Q: What does ωB97M-V/C-PCM//B3LYP-D4 give for the aqueous-phase attack of the H2PO4⁻ ion that cleaves the Si–N bond of Si(NHSiH3)2F-NHSiH3 (a cluster representing silicon nitride) (microsolvated by 3 extra waters, 1 mol/L etchant, associative route) (remark: this method missed its lab check; the change with temperature is unreliable; ωB97M-V's Si-N barriers are far below those from measured etch rates)?
A: The base-10 logarithm of the per-bond Eyring rate in s⁻¹ at 80 °C and an etchant concentration of 1 mol L⁻¹ is 5.7 and the base-10 logarithm of the per-bond Eyring rate in s⁻¹ at 160 °C and an etchant concentration of 1 mol L⁻¹ is 5.1.

Q: What does ωB97M-V/C-PCM//B3LYP-D4 give for the reaction of the HF2⁻ anion with Si(NH2)3–NHBH2 (model compound for SiBN) that cleaves the Si–N linkage in water (microsolvated by 3 extra waters, 1 mol/L etchant, associative route) (remark: this method missed its lab check; the change with temperature is unreliable; probably overstates the barrier, as another protonated group would leave first; a lower path may exist; ωB97M-V's Si-N barriers are far below those from measured etch rates)?
A: The base-10 logarithm of the per-bond Eyring rate in s⁻¹ at 80 °C and an etchant concentration of 1 mol L⁻¹ is -0.5.

Task: estimate the r2SCAN-D4/SMD//B3LYP-D4 result for Ge–H bond cleavage by F⁻ in the germanium cluster model GeH(GeH3)2–H in aqueous solution (1 further explicit water, etchant at 1 mol/L, direct path with no adduct) (remark: this method missed its lab check; the change with temperature is unreliable; with so few waters the separated reactants lie too high, so the etchant seems too reactive; ωB97M-V's barriers for Ge and SiGe are far above those from measured etch rates).
Answer: base-10 logarithm of the per-bond Eyring rate in s⁻¹ at 80 °C and an etchant concentration of 1 mol L⁻¹ -8.2

Q: What does ωB97M-V/C-PCM//B3LYP-D4 give for the B(OH)2-OSi(OH)3 + OH⁻ reaction in water (B–O cleavage, borosilicate glass cluster model) (microsolvated by 3 extra waters, 1 mol/L etchant, associative route) (remark: this method missed its lab check; the change with temperature is unreliable)?
A: The base-10 logarithm of the per-bond Eyring rate in s⁻¹ at 80 °C and an etchant concentration of 1 mol L⁻¹ is 5.8.

Task: estimate the LC-ωPBE-D3(BJ)/SMD//B3LYP-D4 result for the aqueous oxidation of the Ge-Ge bond of GeH(GeH3)(OH)-GeH3 (a cluster model of germanium) by H2O2 (3 further explicit waters, etchant at 1 mol/L, multistep oxidation) (remark: this method missed its lab check; the change with temperature is unreliable; ωB97M-V's barriers for Ge and SiGe are far above those from measured etch rates).
Answer: base-10 logarithm of the per-bond Eyring rate in s⁻¹ at 80 °C and an etchant concentration of 1 mol L⁻¹ -14.3

Q: What does LC-ωPBE-D3(BJ)/SMD//B3LYP-D4 give for the aqueous cleavage of the Zn-O bond of Zn(OH)(H2O)2-OSn(OH)3 (a cluster model of an oxide of In, Ga, Zn or Sn, such as IGZO or ITO) by acid hydrolysis with H3O⁺ (1 M etchant, +3 explicit H2O, hydrolytic cleavage) (remark: this method missed its lab check; the change with temperature is unreliable; a structure keeps a stray imaginary mode; the metal has fewer neighbors than in many solids, so may react far more easily than its film; the metal may hold too few waters; ωB97M-V's barriers on metals are below measured ones; forms with a further bridge, which can be much lower, were left out)?
A: The base-10 logarithm of the per-bond Eyring rate in s⁻¹ at 80 °C and an etchant concentration of 1 mol L⁻¹ is 7.5 and the base-10 logarithm of the per-bond Eyring rate in s⁻¹ at 160 °C and an etchant concentration of 1 mol L⁻¹ is 8.1.

Q: What does r2SCAN-D4/SMD//B3LYP-D4 give for Ge–N bond cleavage in Ge(OH)3-NH2 (a cluster model of an oxidized germanium nitride surface) by HF2⁻ in aqueous solution (microsolvated by 3 extra waters, 1 mol/L etchant, associative route) (remark: this method missed its lab check; the change with temperature is unreliable)?
A: The base-10 logarithm of the per-bond Eyring rate in s⁻¹ at 80 °C and an etchant concentration of 1 mol L⁻¹ is 8.4.

Task: estimate the LC-ωPBE-D3(BJ)/SMD//B3LYP-D4 result for the breaking of the Si-Ge bond in a cluster model of SiGe, SiH2(GeH3)-GeH3, by HF with H3O⁺ participation in the aqueous phase (3 additional explicit water molecules, 1 M preassociated etchant, direct pathway without adduct formation) (remark: this method missed its lab check; the change with temperature is unreliable; ωB97M-V's barriers for Ge and SiGe are far above those from measured etch rates).
Answer: log10 of the Eyring rate constant per bond (s⁻¹) at 80 °C and 1 M preassociated etchant -9.4

Q: What does r2SCAN-D4/SMD//B3LYP-D4 give for the aqueous cleavage of the Si-N bond of SiCl(OH)2-NHSiH3 (a cluster model of nitride with leftover Cl) by water (3 further explicit waters, in pure water, associative path) (remark: this method missed its lab check; the change with temperature is unreliable; ωB97M-V's Si-N barriers are far below those from measured etch rates)?
A: The log10(k_Eyring/s⁻¹) per bond at 80 °C in pure water is 4.3 and the log10(k_Eyring/s⁻¹) per bond at 160 °C in pure water is 4.1.

Task: estimate the LC-ωPBE-D3(BJ)/SMD//B3LYP-D4 result for the aqueous cleavage of the Sn-O bond of Sn(OH)3-OGa(OH)2(H2O) (a cluster model of an oxide of In, Ga, Zn or Sn, such as IGZO or ITO) by H2O2 (keeping its O-O bond) (plus 3 explicit H2O, etchant conc. 1 M, route beginning with attachment of the incoming group to the metal) (remark: this method missed its lab check; the change with temperature is unreliable; the metal has fewer neighbors than in many solids, so may react far more easily than its film; the metal may hold too few waters; ωB97M-V's barriers on metals are below measured ones; forms with a further bridge, which can be much lower, were left out).
Answer: base-10 logarithm of the per-bond Eyring rate in s⁻¹ at 80 °C and an etchant concentration of 1 mol L⁻¹ 5.3

Task: estimate the ωB97M-V/C-PCM//B3LYP-D4 result for the aqueous-phase hydrolysis of the Ge-O linkage by H3O⁺ in the GeCl2(OH)-OGeH3 cluster representing GeO2 (microsolvated by 3 extra waters, 1 mol/L etchant, associative route) (remark: this method missed its lab check; the change with temperature is unreliable).
Answer: base-10 logarithm of the per-bond Eyring rate in s⁻¹ at 80 °C and an etchant concentration of 1 mol L⁻¹ 1.6 and base-10 logarithm of the per-bond Eyring rate in s⁻¹ at 160 °C and an etchant concentration of 1 mol L⁻¹ 1.7

Task: estimate the r2SCAN-D4/SMD//B3LYP-D4 result for the aqueous cleavage of the Si-N bond of Si(NH2)2(OH)-NH2 (a cluster model of silicon nitride) by OH⁻ (3 further explicit waters, etchant at 1 mol/L, associative path) (remark: this method missed its lab check; the change with temperature is unreliable; ωB97M-V's Si-N barriers are far below those from measured etch rates).
Answer: base-10 logarithm of the per-bond Eyring rate in s⁻¹ at 80 °C and an etchant concentration of 1 mol L⁻¹ 2.2

Q: What does r2SCAN-D4/SMD//B3LYP-D4 give for the aqueous cleavage of the Si-O bond of SiF-O at a corner of the cage Si4O6, whose other corners bear H (a cluster model of SiO2) by water (extra explicit H2O: 3, medium: pure water, mechanism: associative) (remark: this method missed its lab check; the change with temperature is unreliable)?
A: The log10(k_Eyring/s⁻¹) per bond at 80 °C in pure water is 7.4 and the log10(k_Eyring/s⁻¹) per bond at 160 °C in pure water is 7.0.

Q: What does PBE0-D3(BJ)/SMD//B3LYP-D4 give for the aqueous cleavage of the Si-O bond of SiH3-OSiH3 (a cluster model of hydrogen silsesquioxane) by water (helped by H3PO4) (direct mechanism with no adduct intermediate, 3 additional explicit waters, etchant concentration 1 mol/L) (remark: this method missed its lab check; the change with temperature is unreliable)?
A: The base-10 logarithm of the per-bond Eyring rate in s⁻¹ at 80 °C and an etchant concentration of 1 mol L⁻¹ is 1.0 and the base-10 logarithm of the per-bond Eyring rate in s⁻¹ at 160 °C and an etchant concentration of 1 mol L⁻¹ is 1.5.

Task: estimate the LC-ωPBE-D3(BJ)/SMD//B3LYP-D4 result for Si–O bond cleavage in Si(OH)2F-OSi(OH)3 (a cluster model of SiO2) by F⁻ in aqueous solution (microsolvated by 3 extra waters, 1 mol/L etchant, associative route) (remark: this method missed its lab check; the change with temperature is unreliable).
Answer: base-10 logarithm of the per-bond Eyring rate in s⁻¹ at 80 °C and an etchant concentration of 1 mol L⁻¹ 1.6

Q: What does ωB97M-V/C-PCM//B3LYP-D4 give for H3PO4-mediated Si–O bond hydrolysis in Si(OH)3–OSiH3 (SiO2 cluster model) in water (microsolvated by 3 extra waters, 1 mol/L etchant, associative route) (remark: this method missed its lab check; the change with temperature is unreliable)?
A: The base-10 logarithm of the per-bond Eyring rate in s⁻¹ at 80 °C and an etchant concentration of 1 mol L⁻¹ is -1.9 and the base-10 logarithm of the per-bond Eyring rate in s⁻¹ at 160 °C and an etchant concentration of 1 mol L⁻¹ is -1.3.

Q: What does ωB97M-V/C-PCM//B3LYP-D4 give for the aqueous cleavage of the As-O bond of As(OH)2-OAs(OH)2 (a cluster model of the native oxide of a III-V compound of As) by OH⁻ (microsolvated by 3 extra waters, 1 mol/L etchant, associative route) (remark: this method missed its lab check; the change with temperature is unreliable)?
A: The base-10 logarithm of the per-bond Eyring rate in s⁻¹ at 80 °C and an etchant concentration of 1 mol L⁻¹ is 2.7.

Task: estimate the PBE0-D3(BJ)/SMD//B3LYP-D4 result for the wet-etch step in which HF in water breaks the Zr-O bond of the ZrO2 cluster model Zr(OH)2F-OZr(OH)3 (plus 3 explicit H2O, etchant conc. 1 M, route beginning with attachment of the incoming group to the metal) (remark: this method missed its lab check; the change with temperature is unreliable; another path, with a much lower barrier, may be taken instead; the metal has fewer neighbors than in many solids, so may react far more easily than its film; the metal may hold too few waters; ωB97M-V's barriers on metals are below measured ones; forms with a further bridge, which can be much lower, were left out).
Answer: base-10 logarithm of the per-bond Eyring rate in s⁻¹ at 80 °C and an etchant concentration of 1 mol L⁻¹ 7.5

Task: estimate the r2SCAN-D4/SMD//B3LYP-D4 result for the aqueous cleavage of the Si-N bond of Si(NHSiH3)(OH)2-NHSiH3 (a cluster model of silicon nitride) by water (helped by H3PO4) (3 further explicit waters, etchant at 1 mol/L, associative path) (remark: this method missed its lab check; the change with temperature is unreliable; ωB97M-V's Si-N barriers are far below those from measured etch rates).
Answer: base-10 logarithm of the per-bond Eyring rate in s⁻¹ at 80 °C and an etchant concentration of 1 mol L⁻¹ 4.2 and base-10 logarithm of the per-bond Eyring rate in s⁻¹ at 160 °C and an etchant concentration of 1 mol L⁻¹ 3.7

Q: What does PBE0-D3(BJ)/SMD//B3LYP-D4 give for the wet chemical oxidation of the Ge-Si bond in SiGe (cluster model GeHF2-SiH3) by aqueous H2O2 (with 3 extra water molecules treated explicitly, 1 mol L⁻¹ etchant, oxidation via a multistep mechanism) (remark: this method missed its lab check; the change with temperature is unreliable; ωB97M-V's barriers for Ge and SiGe are far above those from measured etch rates)?
A: The base-10 logarithm of the per-bond Eyring rate in s⁻¹ at 80 °C and an etchant concentration of 1 mol L⁻¹ is -0.6.

Q: What does DLPNO-CCSD(T)/CBS//B3LYP-D4 plus ωB97M-V/SMD solvation give for Si-H bond cleavage in SiH(SiH3)2-H (Si cluster model) by aqueous NH3 (direct mechanism with no adduct intermediate, 3 additional explicit waters, etchant concentration 1 mol/L) (remark: this method missed its lab check; the change with temperature is unreliable; rough, as its top isn't a saddle)?
A: The base-10 logarithm of the per-bond Eyring rate in s⁻¹ at 80 °C and an etchant concentration of 1 mol L⁻¹ is -15.2.

Q: What does ωB97M-V/C-PCM//B3LYP-D4 give for the aqueous cleavage of the Si-N bond of Si(NH2)2F-NHSiH3 (a cluster model of silicon nitride) by acetic acid (microsolvated by 3 extra waters, 1 mol/L etchant, associative route) (remark: this method missed its lab check; the change with temperature is unreliable; probably overstates the barrier, as another protonated group would leave first; ωB97M-V's Si-N barriers are far below those from measured etch rates)?
A: The base-10 logarithm of the per-bond Eyring rate in s⁻¹ at 80 °C and an etchant concentration of 1 mol L⁻¹ is 4.8.

Task: estimate the PBE0-D3(BJ)/SMD//B3LYP-D4 result for the aqueous cleavage of the In-As bond of In(OH)2(H2O)-AsH2 (a cluster model of InAs) by OH⁻ (3 further explicit waters, etchant at 1 mol/L, hydrolysis) (remark: this method missed its lab check; the change with temperature is unreliable; the metal has fewer neighbors than in many solids, so may react far more easily than its film; the metal may hold too few waters; ωB97M-V's barriers on metals are below measured ones).
Answer: base-10 logarithm of the per-bond Eyring rate in s⁻¹ at 80 °C and an etchant concentration of 1 mol L⁻¹ -4.3

Q: What does r2SCAN-D4/SMD//B3LYP-D4 give for the wet-etch step in which H3PO4 in water breaks the Si-O bond of the SiO2 cluster model Si(OSiH3)(OH)2-OH (microsolvated by 3 extra waters, 1 mol/L etchant, associative route) (remark: this method missed its lab check; the change with temperature is unreliable)?
A: The base-10 logarithm of the per-bond Eyring rate in s⁻¹ at 80 °C and an etchant concentration of 1 mol L⁻¹ is 3.5 and the base-10 logarithm of the per-bond Eyring rate in s⁻¹ at 160 °C and an etchant concentration of 1 mol L⁻¹ is 3.3.

Task: estimate the DLPNO-CCSD(T)/CBS//B3LYP-D4 plus ωB97M-V/SMD solvation result for the aqueous-phase hydrolysis of the Si-O linkage by water in the Si(OSiH3)(OH)2-OSiH3 cluster representing SiO2 (extra explicit H2O: 3, medium: pure water, mechanism: associative) (remark: this method missed its lab check; the change with temperature is unreliable).
Answer: log10(k_Eyring/s⁻¹) per bond at 80 °C in pure water -3.5 and log10(k_Eyring/s⁻¹) per bond at 160 °C in pure water -2.4

Task: estimate the r2SCAN-D4/SMD//B3LYP-D4 result for the cleavage of the Si–N bond of the silicon nitride cluster model Si(NH2)2F-NHSiH3 by H3PO4 in aqueous solution (microsolvated by 6 extra waters, 1 mol/L etchant, associative route) (remark: this method missed its lab check; the change with temperature is unreliable; probably overstates the barrier, as another protonated group would leave first; ωB97M-V's Si-N barriers are far below those from measured etch rates).
Answer: base-10 logarithm of the per-bond Eyring rate in s⁻¹ at 80 °C and an etchant concentration of 1 mol L⁻¹ 7.9 and base-10 logarithm of the per-bond Eyring rate in s⁻¹ at 160 °C and an etchant concentration of 1 mol L⁻¹ 9.0

Task: estimate the r2SCAN-D4/SMD//B3LYP-D4 result for the aqueous cleavage of the Si-O bond of Si(OH)2-O in the ring Si(OH)2O(SiH2O) (a cluster model of strained SiO2) by acid hydrolysis with H3O⁺ (microsolvated by 3 extra waters, 1 mol/L etchant, associative route) (remark: this method missed its lab check; the change with temperature is unreliable; probably too high, as the hydronium must stay beside the bond).
Answer: base-10 logarithm of the per-bond Eyring rate in s⁻¹ at 80 °C and an etchant concentration of 1 mol L⁻¹ 4.5 and base-10 logarithm of the per-bond Eyring rate in s⁻¹ at 160 °C and an etchant concentration of 1 mol L⁻¹ 4.3

Q: What does r2SCAN-D4/SMD//B3LYP-D4 give for the aqueous cleavage of the Si-O bond of Si(OH)2F-OSi(OH)3 (a cluster model of SiO2) by water (helped by ethylenediamine) (3 further explicit waters, etchant at 1 mol/L, associative path) (remark: this method missed its lab check; the change with temperature is unreliable)?
A: The base-10 logarithm of the per-bond Eyring rate in s⁻¹ at 80 °C and an etchant concentration of 1 mol L⁻¹ is 5.6.

Task: estimate the r2SCAN-D4/SMD//B3LYP-D4 result for the reaction of the H2PO4⁻ anion with MoO2(OH)–OMoO2OH (model compound for MoO3) that cleaves the Mo–O linkage in water (plus 3 explicit H2O, etchant conc. 1 M, route beginning with attachment of the incoming group to the metal) (remark: this method missed its lab check; the change with temperature is unreliable; the vibrations don't confirm a saddle; the metal has fewer neighbors than in many solids, so may react far more easily than its film; the metal may hold too few waters; ωB97M-V's barriers on metals are below measured ones; forms with a further bridge, which can be much lower, were left out).
Answer: base-10 logarithm of the per-bond Eyring rate in s⁻¹ at 80 °C and an etchant concentration of 1 mol L⁻¹ 8.5 and base-10 logarithm of the per-bond Eyring rate in s⁻¹ at 160 °C and an etchant concentration of 1 mol L⁻¹ 9.3

Q: What does LC-ωPBE-D3(BJ)/SMD//B3LYP-D4 give for the aqueous cleavage of the Si-Cl bond of Si(SiH3)3-Cl (a cluster model of silicon after a halogen's etch) by HF2⁻ (3 further explicit waters, etchant at 1 mol/L, direct path with no adduct) (remark: this method missed its lab check; the change with temperature is unreliable; rough, as its top isn't a saddle)?
A: The base-10 logarithm of the per-bond Eyring rate in s⁻¹ at 80 °C and an etchant concentration of 1 mol L⁻¹ is 3.2.

Task: estimate the PBE0-D3(BJ)/SMD//B3LYP-D4 result for Si–O bond scission via acidic hydrolysis with H3O⁺(aq) in the Si(OH)3–OB(OH)2 cluster model of borosilicate glass (microsolvated by 3 extra waters, 1 mol/L etchant, associative route) (remark: this method missed its lab check; the change with temperature is unreliable; probably too high, as the hydronium must stay beside the bond).
Answer: base-10 logarithm of the per-bond Eyring rate in s⁻¹ at 80 °C and an etchant concentration of 1 mol L⁻¹ -1.2 and base-10 logarithm of the per-bond Eyring rate in s⁻¹ at 160 °C and an etchant concentration of 1 mol L⁻¹ -0.5

Q: What does r2SCAN-D4/SMD//B3LYP-D4 give for the aqueous etch step in which acetic acid breaks the Si-O bond of the SiO2 model cluster Si(OSiH3)F2-OSiH3 (microsolvated by 3 extra waters, 1 mol/L etchant, associative route) (remark: this method missed its lab check; the change with temperature is unreliable)?
A: The base-10 logarithm of the per-bond Eyring rate in s⁻¹ at 80 °C and an etchant concentration of 1 mol L⁻¹ is -0.3.